According to r²SCAN, orthorhombic YbNiC₂ (ytterbium nickel carbide) in Amm2, no. 38 has a R(450 nm) of 35 %, a R(550 nm) of 36 %, a R(633 nm) of 40 % and a R(650 nm) of 41 %.

At the r²SCAN level, tetragonal Sc-Co-Ag-In compound Sc₅Co₂AgIn₂ in P4/mbm, no. 127 shows an elastic modulus c11 of 106 GPa, an elastic modulus c12 of 68.2 GPa, an elastic modulus c13 of 66.1 GPa, an elastic modulus c33 of 135 GPa, an elastic modulus c44 of 48.0 GPa and an elastic modulus c66 of 31.6 GPa.

According to r2SCAN+U, monoclinic MnMgP₂O₇ in P2₁/c, no. 14 has an elastic modulus c44 of 52.0 GPa, an elastic modulus c55 of 58.9 GPa, an elastic modulus c66 of 68.7 GPa, an elastic modulus c15 of -15.3 GPa, an elastic modulus c25 of -20.1 GPa and an elastic modulus c35 of 8.8 GPa.

According to r2SCAN+rVV10, monoclinic CsPuCl₁₄ (cesium plutonium chloride) in C2, no. 5 has an enthalpy of formation of -1.0 eV per atom.

According to HSE, monoclinic C₁₀H₁₂O₄ in P2₁, no. 4 has a calculated minimum vertical gap between the valence and conduction bands of 6.93 eV and a bandgap calculated with spin–orbit coupling (SOC) of 6.91 eV.

According to r²SCAN, Zr3MnAl3Ge2 in P-62m has an absolute value of the nuclear quadrupole coupling constant of manganese of 2.42 MHz, a highest nuclear quadrupole resonance frequency of manganese of 0.726 MHz, an electric field gradient Vzz at Al of -2.58 ×10²¹ V/m², a (Vxx − Vyy)/Vzz at the Al site of 0.07, an absolute value of the nuclear quadrupole coupling constant of aluminum of 9.13 MHz and a highest nuclear quadrupole resonance frequency of aluminum of 2.74 MHz.

According to r²SCAN, cubic Ba₂InIrO₆ (barium indium iridium oxide) in Fm-3m, no. 225 has an average Ba Bader charge of 1.59 e, an average In Bader charge of 2.03 e, an average Ir Bader charge of 2.03 e and an average O Bader charge of -1.21 e.

At the r²SCAN level, lacunar spinel V₄GaSe₈ in F-43m, no. 216 shows an ε″ (interband, 3 eV) of 9.2 and an ε″ (interband, 5 eV) of 9.5.

At the r2SCAN+U level, tetragonal Ba₂ZrMoO₆ (barium zirconium molybdenum oxide) in I4/mmm, no. 139 shows an elastic modulus c11 of 311 GPa, an elastic modulus c12 of 120 GPa, an elastic modulus c13 of 86.0 GPa, an elastic modulus c33 of 313 GPa, an elastic modulus c44 of 61.9 GPa and an elastic modulus c66 of 126 GPa.

According to r2SCAN+rVV10, monoclinic C₉H₅BrO₂ in P2₁, no. 4 has an effective mass of electrons of 3.50 m_e.

According to r2SCAN+rVV10, monoclinic K₂GeSe₄ in P2₁/c, no. 14 has a shortest Ge–Se bond length of 2.27 Å, a shortest Se–Se distance of 2.36 Å and a shortest K–Se bond length of 3.28 Å.

At the r²SCAN level, ZnO in I4/m shows an enthalpy of formation of -1.5 eV per atom. Experimentally, ZnO (hexagonal, P63mc) has a formation enthalpy of -350.5 kJ/mol (298 K).

According to r²SCAN, orthorhombic MnRh₅B₂ (manganese rhodium boride) in Immm, no. 71 has an elastic modulus c44 of 110 GPa, an elastic modulus c55 of 117 GPa and an elastic modulus c66 of 62.0 GPa.

According to r²SCAN, Rh2IrGa4 in Cmmm has a σ_abs/V for a small spherical nanoparticle in water at λ = 400–700 nm of 18 μm²/μm³ and a σ_abs/V for a small spherical nanoparticle in water at λ = 700–1350 nm of 6.8 μm²/μm³.

At the r²SCAN level, tetragonal Mg-Rh-In-Sn compound Mg₂Rh₄InSn in P4/mmm, no. 123 shows a 5s orbital population per Sn atom (occupied states) of 1.3, a centroid of the occupied Sn 5s PDOS (EF = 0) of -8.57 eV, a 5p orbital population per Sn atom (occupied states) of 2.8 and a centroid of the occupied Sn 5p PDOS (EF = 0) of -4.13 eV.

According to r²SCAN, the Mössbauer hyperfine parameters of 119Sn in hexagonal Sc-Cu-Sn compound Sc₆CuSn₂ in P-62m, no. 189 has an isomeric shift of Sn referred to CaSnO₃ or SnO₂ of 1.79 mm/s, a ΔEQ(Sn) of -0.96 mm/s, an electric field gradient Vzz at Sn of 11.6 ×10²¹ V/m² and a (Vxx − Vyy)/Vzz at the Sn site of 0.00.

At the r²SCAN level, orthorhombic Mg-Zr-Co compound MgZr₅Co₆ in Immm, no. 71 shows a ρλ along the worst axis of 28.7 ×10⁻¹⁶ Ω m² and a transport spin polarisation of 42 %.

According to r²SCAN, tetragonal La-Sc-Pt-Cu compound LaScPt₂Cu in I-4m2, no. 119 has a mean Bader atomic volume of lanthanum of 20.9 Å³, a mean Bader atomic volume of scandium of 11.0 Å³, a mean Bader atomic volume of platinum of 26.4 Å³ and a mean Bader atomic volume of copper of 16.6 Å³.

At the r2SCAN+rVV10 level, LaI2F in P63/mmc shows a compression modulus of 27 GPa.

According to r²SCAN, monoclinic Ca₂OsN₄ (calcium osmium nitride) in P2₁, no. 4 has an atomic volume of 16 Å³/atom.

According to r²SCAN, orthorhombic Nb-Ru-Pd compound NbRuPd₂ in Pmma, no. 51 has an average Nb Bader charge of 1.33 e, an average Ru Bader charge of -0.65 e and an average Pd Bader charge of -0.34 e.

According to r²SCAN, tetragonal Ba₂LaCu₃O₆ (barium lanthanum copper oxide) in P4/mmm, no. 123 has a shortest Cu–O bond length of 1.80 Å, a shortest La–O bond length of 2.52 Å and a shortest Ba–O bond length of 2.80 Å.

According to r²SCAN, hexagonal Zr-Ru-Ir-Ga compound Zr₃Ru₂IrGa₃ in P-62m, no. 189 has a real part of the dielectric constant at a wavelength of 633 nm of 12 and an imaginary dielectric function ε2(633 nm) of 16.

According to r²SCAN, tetragonal Mg-Ag-Ga compound MgAg₂Ga in P4/mmm, no. 123 has an enthalpy of formation of -0.1 eV per atom.